## gaseous NbPhCl4, name: tetrachloro(phenyl)niobium
r2SCAN-D4//ωB97X-D3(BJ) results
remark: not checked against measurements
vertical ionization energy: 8.99 eV
adiabatic ionization energy: 8.45 eV
vertical electron affinity: 2.28 eV
adiabatic electron affinity: 2.66 eV
anion vertical detachment energy: 2.80 eV

## gaseous MgCl(NEt2), name: chloro(diethylamido)magnesium
CCSD(T)//ωB97X-D3(BJ) results
remark: not checked against measurements
vertical ionization energy: 7.77 eV
adiabatic ionization energy: 7.51 eV
adiabatic electron affinity: 0.59 eV
anion vertical detachment energy: 1.53 eV

## gaseous P(CF3)2, name: bis(trifluoromethyl)phosphorus
CCSD(T)//ωB97X-D3(BJ) results
remark: not checked against measurements
vertical ionization energy: 10.74 eV
adiabatic ionization energy (the cation is rearranged): 8.61 eV
vertical electron affinity: 2.57 eV
adiabatic electron affinity: 2.83 eV
anion vertical detachment energy: 3.09 eV

## gaseous S(NHMe)(NEtMe), name: (ethylmethylamido)(methylamido)sulfur
B2GP-PLYP-D3(BJ)//ωB97X-D3(BJ) results
remark: not checked against measurements
vertical ionization energy: 8.40 eV
adiabatic ionization energy: 7.16 eV

## gaseous SnMe3(NHMe), name: trimethyl(methylamido)tin
CCSD(T)//ωB97X-D3(BJ) results
remark: not checked against measurements
vertical ionization energy: 8.21 eV
adiabatic ionization energy: 7.55 eV

## gaseous Mn(CF3)(CO)5, name: pentacarbonyl(trifluoromethyl)manganese
ωB97M-V//ωB97X-D3(BJ) results
remark: not checked against measurements; the double hybrid and the other functionals disagree
vertical ionization energy: 9.08 eV

## gaseous ZrF4(CO), name: carbonyltetrafluorozirconium
CCSD(T)//ωB97X-D3(BJ) results
remark: not checked against measurements
vertical ionization energy: 14.44 eV
adiabatic electron affinity: 1.00 eV
anion vertical detachment energy: 2.24 eV

## gaseous SbMe2(NHtBu), name: (tert-butylamido)dimethylantimony
r2SCAN-D4//ωB97X-D3(BJ) results
remark: not checked against measurements
vertical ionization energy: 7.87 eV
adiabatic ionization energy: 7.13 eV